Computed values

| compound | symmetry | case | method | remark | substitution energy [eV] |
|---|---|---|---|---|---|
| ordered Hg0.5Zn0.5S | P3m1, no. 156 | aluminum substitutional on mercury (site 3 of 3), substituted fraction x = 1/9 | PET-OMat-S+D3(BJ) (machine-learned potential) | - | -2.34 |
| MgScAlO4 (magnesium scandium aluminum oxide) | R3m, no. 160 | titanium substitutional on aluminum, 1 in every 4, with +0.5% equibiaxial strain parallel to (0001) in the ordered crystal's frame | PET-OMat-S (machine-learned potential) | - | 0.71 |
| Os | P63/mmc | Pt substituting for Os, 1 in 36 | PBE+rVV10L | doubtful: it includes the strain energy of another functional's geometry | 0.35 |
| ordered Ta0.5Nb0.5Al3 | C2/m, no. 12 | mercury substitutional on aluminum (next to 8 Al, 3 Nb and 1 Ta), substituted fraction x = 1/18 | PBEsol | - | 0.97 |
| intermetallic Y2CuGa8 | Cmmm, no. 65 | germanium substitutional on gallium (site 2 of 3), substituted fraction x = 1/24 | r²SCAN | - | 0.22 |
| B2 NiAl | Pm-3m, no. 221 | tin substitutional on aluminum, substituted fraction x = 1/16 | PBEsol | - | 1.41 |
| LiNbO3-type MnSnO3 | - | gallium substitutional on tin, substituted fraction x = 1/8 | PBEsol | - | -0.65 |
| ordered In0.5Al0.5Sb | P-4m2, no. 115 | tin substitutional on antimony, substituted fraction x = 1/16 | PET-MAD-S 1.6+D3(BJ) (machine-learned potential) | - | 0.98 |
| ordered Ge0.75Si0.25 | P3m1, no. 156 | aluminum substitutional on silicon (site 1 of 2), substituted fraction x = 1/8 | LDA | doubtful: it includes the strain energy of another functional's geometry | 0.27 |
| Zr3VC4 (zirconium vanadium carbide) | Pm-3m, no. 221 | molybdenum substitutional on vanadium, substituted fraction x = 1/4 | rev-vdW-DF2 | doubtful: it includes the strain energy of another functional's geometry | 0.23 |
| Bi3SbTe6 | - | Mn substituting for Bi (site 1 of 3) in a sheet, 1 in 6 | PET-OMat-S (machine-learned potential) | - | 0.36 |
| Na2LiF3 (sodium lithium fluoride) | P-3m1, no. 164 | manganese substitutional on lithium, substituted fraction x = 1/4 | LDA | doubtful: it includes the strain energy of another functional's geometry | 5.79 |
| SiCO4 | C222_1, no. 20 | aluminum substitutional on carbon, substituted fraction x = 1/4 | PBE | doubtful: it includes the strain energy of another functional's geometry | -3.22 |
| In3Ga2AlAs6 | P-4m2 | Si substituting for As (site 2 of 3), 1 in 12 | r²SCAN | doubtful: it includes the strain energy of another functional's geometry | 1.68 |
| Ta2WMoS8 (tantalum tungsten molybdenum sulfide) | P1, no. 1 | phosphorus substitutional on sulfur (site 2 of 8), substituted fraction x = 1/16 | PBE+D3(BJ) | - | 2.20 |
| Si2CGe | P3m1, no. 156 | phosphorus substitutional on germanium, substituted fraction x = 1/9 | PBE | doubtful: it includes the strain energy of another functional's geometry | -0.75 |
| ScGaAl2N4 (scandium gallium aluminum nitride) | P3m1, no. 156 | magnesium substitutional on aluminum (site 1 of 2), substituted fraction x = 1/8 | PET-OMat-S (machine-learned potential) | - | 2.39 |
| CaBe2Ge2 (calcium beryllium germanide) | Cmme, no. 67 | aluminum substitutional on beryllium (4-fold site), substituted fraction x = 1/12 | PBE | - | 0.01 |
| TiSnS3Se | P3m1 | Sb substituting for Sn, 1 in 4 | LDA | - | 1.01 |
| Hf2ZrTiSi8 (hafnium zirconium titanium silicide) | Pm, no. 6 | arsenic substitutional on silicon (site 6 of 8), substituted fraction x = 1/16 | LDA | - | 0.42 |
| CsCl-type ScAg | - | titanium substitutional on scandium, substituted fraction x = 1/16 | MACE-MPA-0 (machine-learned potential) | - | 0.97 |
| intermetallic ThPdSn | F-43m, no. 216 | zirconium substitutional on thorium, substituted fraction x = 1/8 | r²SCAN | - | 0.65 |
| LaYNb2O8 (lanthanum yttrium niobium oxide) | C2, no. 5 | titanium substitutional on niobium (site 2 of 2), substituted fraction x = 1/4 | PBEsol | - | 1.72 |
| ordered AlAs0.8Sb0.2 | I-4, no. 82 | silicon substitutional on antimony, substituted fraction x = 1/4 | SevenNet-0 (machine-learned potential) | - | 0.61 |